DFT results

HISS gives a Si vacancy near the interface of SiO2 on Si(110) (2.9 Å into the Si from interface 1, at a site bonded to 4 Si) (remark: one site in one model; one charge is only metastable; a nearby site is lower; a lower state of another sort isn't counted; the same calculation in HSE06 missed its lab check) a transition level above valence band of Si (-1/-2) of 1.44 eV. HISS predicts that interstitial H near the Si(001)/Si4O5N2 interface (depth 2.4 Å in Si (interface 1), bonded to 2 Si in charge state +1 and to 1 Si in charge state -1) (remark: one site in one model; its depth differs with its charge; the same calculation in HSE06 missed its lab check) has a transition level above valence band of Si (+1/-1) of 1.12 eV. HSE06 predicts that V_O defect in the interface region of HfSiO4 on Si(001) (interface 2 between the lower (001) face of Si and amorphous HfSiO4, 5.7 Å into the HfSiO4, 2 Si nearest neighbours) (remark: one site in one model; one charge is only metastable; this method missed its lab check) has a transition level above valence band of Si (+1/0) of -0.85 eV, a transition level below conduction band of Si (+1/0) of 1.98 eV, a transition level above valence band of amorphous HfSiO4 (+1/0) of 2.34 eV and a transition level below conduction band of amorphous HfSiO4 (+1/0) of 3.56 eV. HISS gives an O vacancy near the interface of Hf0.5Zr0.5O2/SiO2 on Si(001) (3.7 Å into the amorphous Hf0.5Zr0.5O2 from interface 3, the second interface of SiO2 with Hf0.5Zr0.5O2, at a site bonded to 2 Hf + 1 Zr) (remark: one site in one model; a metastable level in HSE06; not converged with the cell's size; a lower structure may be missing; the same calculation in HSE06 missed its lab check) a transition level above valence band of Si (+2/+1) of 0.83 eV. TASK gives interstitial H near the Si(001)/Si3N4 interface (depth 1.6 Å in Si (interface 2), bonded to 2 Si in charge state +1 and to 1 Si in charge state -1) (remark: one site in one model; a metastable level in HSE06; the same calculation in HSE06 missed its lab check) a transition level above valence band of Si (0/-1) of 0.77 eV. HSE06 gives V_N defect in the interface region of Si2N2O on Si(001) (0.4 Å deep on the Si side of interface 2, 3 Si bonds at the site) (remark: one site in one model; one charge is only metastable; the carrier is trapped on other atoms nearby; this method missed its lab check) a transition level above valence band of Si (+3/+2) of -0.57 eV, a transition level below conduction band of Si (+3/+2) of 1.70 eV, a transition level above valence band of amorphous Si2N2O (+3/+2) of 1.21 eV, a transition level below conduction band of amorphous Si2N2O (+3/+2) of 3.80 eV, a transition level above valence band of Si (+2/+1) of -0.36 eV and a transition level below conduction band of Si (+2/+1) of 1.49 eV. HSE06 gives a Si vacancy close to the interface of a Si0.5Ge0.5 epilayer pseudomorphically strained to Si(001) (in the Si0.5Ge0.5, 4.9 Å away from interface 1, site bonded to 2 germanium and 2 silicon atoms) (remark: one site in one model; this method missed its lab check) a transition level above valence band of Si (-1/-2) of 1.11 eV and a transition level below conduction band of Si (-1/-2) of 0.01 eV. TASK gives the oxygen vacancy with added fluorine near the interface between HfO2 and (001) silicon (0.3 Å into the amorphous HfO2 from interface 1, the upper (001) face of Si against HfO2) (remark: one site in one model; one charge is only metastable; the same calculation in HSE06 missed its lab check) a transition level above valence band of Si (+1/0) of 1.52 eV and a transition level above valence band of Si (+1/-1) of 1.08 eV. HISS predicts that a Si dangling bond (backed by three Si) near the interface of Al2O3/SiO2 on Si(001) (0.7 Å into the Si from interface 4, the lower (001) face of Si against SiO2) (remark: one site in one model; the same calculation in HSE06 failed its lab check) has a transition level above valence band of Si (+1/0) of 0.08 eV and a transition level above valence band of Si (0/-1) of 1.22 eV. HSE06 predicts that dangling bond on a silicon atom with two Si and one O nearest neighbors, in the vicinity of the Al2O3/Si(001) interface (interface 2 (lower Si(001) face in contact with Al2O3), 0.6 Å into the Si) (remark: one site in one model; this method failed its lab check) has a transition level above valence band of Si (+1/0) of 0.31 eV and a transition level above valence band of Si (0/-1) of 0.51 eV.